| Formula | Case | Theory | Remark | Result |
|---|---|---|---|---|
| amorphous gallium zinc oxide with an atomic Ga:Zn ratio of 1:2 | O atom (bonded to 4 Zn; 3.87 Å from the defect) at an O vacancy (charge 0; the missing O was bonded to 1 Ga and 3 Zn; nearest metals Zn at 1.5 Å, Ga at 1.7 Å, Zn at 2.2 Å, Zn at 2.2 Å and Zn at 3.3 Å) | LAK on r2SCAN geometries | such values missed their lab check; a learned potential made the glass | quadrupole coupling C_Q of ¹⁷O 3.53 MHz |
| amorphous In-Ga-Zn oxide (In:Ga:Zn = 4:1:1) | O atom (neighbours Zn at 2.05 Å (which has 4 O), In at 2.15 Å (5 O), In at 2.16 Å (6 O), In at 2.41 Å (6 O); 2.56 Å from the defect) at an O vacancy (charge +2; the missing O was bonded to 3 In and 2 Zn; nearest metals In at 2.3 Å, Zn at 2.5 Å, In at 2.5 Å, Zn at 2.5 Å and In at 2.6 Å) | HSE06 on r2SCAN geometries | such values missed their lab check; a learned potential made the glass; includes a lasting rearrangement of the glass; the sign means little, as η is near 1 | quadrupole coupling C_Q of ¹⁷O 2.28 MHz; field-gradient asymmetry η 0.90 |
| amorphous gallium zinc oxide with an atomic Ga:Zn ratio of 5:1 | hydroxyl's H at interstitial H (charge +1) | HSE06 on r2SCAN geometries | such values missed their lab check, which had only other elements; a learned potential made the glass; some sites include a lasting rearrangement of the glass | size of the quadrupole coupling C_Q of ²H (mean over the 4 sites where its O is bonded to 1 Ga and 1 Zn) 0.229 MHz |
| otherwise hydrogen-passivated Si$_{0.25}$Ge$_{0.75}$(001)-2×1 surface | band of the twist of BH2 bonded to two Si (mixed with the wag of H bonded to B and Si; one mode per cell) at the reacting site after the step B2H6(g) → BH3* + BH3(g) (at the two atoms of one dimer (bare Si and bare Si)), simulation cell of 2.5 nm² | PBEsol | not checked against measurements; the product may have lower forms; rough, from few k-points | infrared intensity (per cell, summed over both in-plane directions) 0.9 km/mol |
| adsorbate-free Al(111) surface | ordered monolayer of the thiol C6H6S (R-SH → RS* + ½ H2, R = phenyl), packing density 4.84 molecules/nm², 2 per supercell | r2SCAN+rVV10 on rev-vdW-DF2 geometries | not checked against measurements | work function of the uncoated surface 4.16 eV |
| In–P oxidation by H$_{2}$O$_{2}$(aq) in InP modeled as the In(OH)$_{2}$(H$_{2}$O)-PH$_{2}$ cluster | 1 further explicit water, etchant at 1 mol/L, an alternative to the lowest path found, multistep oxidation | ωB97M-V/SMD//B3LYP-D4 | this method missed its lab check; probably too high, as this functional overestimates saddles with a long O-O bond; the metal has fewer neighbors than in many solids, so may react far more easily than its film; the metal may hold too few waters; ωB97M-V's barriers on metals are below measured ones | Gibbs energy barrier at 25 °C (largest rise from the reactants or any minimum reached first) 134.5 kJ/mol |
| polar orthorhombic Hf$_{0.25}$Zr$_{0.75}$O$_{2}$ (space group 29) with cation-site Ca at 6.25% and compensating O vacancies on 3.12% of the O sublattice | no applied stress, one SQS realization with cell contents Zr$_{23}$Hf$_{7}$Ca$_{2}$O$_{62}$ | HSE06 | not checked against measurements | lattice constant a 5.270 Å; lattice constant b 5.057 Å; lattice constant c 5.118 Å |
| the aqueous cleavage of the Si-Si bond of SiF-Si at a corner of a ten-atom cage cut from silicon and capped with H, as on a (111) face (a cluster model of silicon) by NH2O⁻ | 3 further explicit waters, etchant at 1 mol/L, associative path | PBE0-D3(BJ)/SMD//B3LYP-D4 | this method missed its lab check | Gibbs energy of the reactant complex relative to the separated reactants (25 °C) 25.0 kJ/mol; Gibbs energy of the first transition state relative to the separated reactants (Si-O forms, 25 °C) 34.4 kJ/mol; Gibbs energy of the first intermediate relative to the separated reactants (adduct, 25 °C) -11.6 kJ/mol; Gibbs energy of the second transition state relative to the separated reactants (Si-O forms and Si-Si breaks, 25 °C) 45.9 kJ/mol; Gibbs energy of the second intermediate relative to the separated reactants (with the bond broken and a new group on the center, 25 °C) 34.4 kJ/mol; Gibbs energy of the third transition state relative to the separated reactants (H transfer, 25 °C) 31.5 kJ/mol |